Simulation summary

Ta₂NbVN₄ (Cm, monoclinic), neutral Ta vacancy (site 1 of 2), periodic cell with 24 atoms by DFT-LDA -> density of states within about 0.4 eV of the Fermi level 0.307 states/eV per atom, spin polarisation near the Fermi level 13.82 %, net spin moment of the cell 0.968 μB, largest spin moment on one atom 0.684 μB
delta3-molybdenum mononitride, O substituting for N (site 2 of 2), 1-in-16 replacement by GGA-PBEsol -> density of states within about 0.4 eV of the Fermi level 0.381 states/eV per atom
Nb₆BiSb (Pm3̄, cubic), neutral Bi antisite on the Nb site, periodic cell with 32 atoms by GGA-PBEsol -> density of states within about 0.4 eV of the Fermi level 0.621 states/eV per atom
Cu₆GaSn (P6̄m2, hexagonal), Zn substituting for Ga, 1-in-6 replacement by GGA-PBEsol -> density of states within about 0.4 eV of the Fermi level 0.281 states/eV per atom
ZrCl3 (P63/mcm), V substituting for Zr, 1 in 6 by PBE+D3(BJ) -> density of states within about 0.4 eV of the Fermi level 0.197 states/eV per atom, spin polarisation near the Fermi level 21.81 %, net spin moment of the cell 2.55 μB, largest spin moment on one atom 2.108 μB
TaW₃Si₈ (Pmmm, orthorhombic) by r²SCAN -> density of states within about 0.4 eV of the Fermi level 0.195 states/eV per atom
Ni3Fe (I4/mmm) by r²SCAN -> density of states within about 0.4 eV of the Fermi level 0.767 states/eV per atom, spin polarisation near the Fermi level -63.64 %, largest spin moment on one atom 3.094 μB [experiment: Ni3Fe (Cu3Au type (L1_2), Pm-3m): ordered moment 2.97 μB (for Fe, 298 K, neutron diffraction and magnetization)]
In₂GaTe₃ (P3̄m1, trigonal), I substituting for Te (next to 6 In), 1-in-12 replacement by GGA-PBEsol -> density of states within about 0.4 eV of the Fermi level 0.431 states/eV per atom
WMoIrCo2Cu3 (Pm) by r²SCAN -> density of states within about 0.4 eV of the Fermi level 0.822 states/eV per atom, energy of mixing from WMoIrCo5 and WMoIrCu5 in the Amm2 structure 59.09 meV/atom
Ge2SiC (R3m), Sb substituting for Si, 1 in 7 by revPBE -> density of states within about 0.4 eV of the Fermi level 0.178 states/eV per atom
TaMoSe₃Te (P3m1, trigonal) by DFT-LDA (remark: doubtful) -> density of states within about 0.4 eV of the Fermi level 0.439 states/eV per atom
ZrGaH₃ (C2/c, monoclinic) by DFT-LDA -> density of states within about 0.4 eV of the Fermi level 0.210 states/eV per atom
SnPt₃S₂Se₆ (P3m1, trigonal), P substituting for Se (site 6 of 6), 1-in-24 replacement by r²SCAN -> density of states within about 0.4 eV of the Fermi level 0.144 states/eV per atom
AgPtCu (P3m1, trigonal) by DFT-LDA -> density of states within about 0.4 eV of the Fermi level 0.373 states/eV per atom
PtAuIn₄ (R3̄m, rhombohedral) by GGA-PBE -> density of states within about 0.4 eV of the Fermi level 0.365 states/eV per atom
MnAsO₃ (R3m, rhombohedral) by GGA-PBEsol -> density of states within about 0.4 eV of the Fermi level 0.152 states/eV per atom, spin polarisation near the Fermi level 93.45 %, largest spin moment on one atom 3.661 μB